Simulation summary

Within RPBE, Ta substituting for Cu at the (112)[1-10] symmetric tilt grain boundary in θ-CuAl2 (1.21 solute atoms per nm²) (remark: not checked against measurements; may include another fault beside the boundary; a lower structure may exist) is found to have a segregation energy at the most favorable site relative to the corresponding bulk CuAl2 site, negative if segregating of -1.22 eV.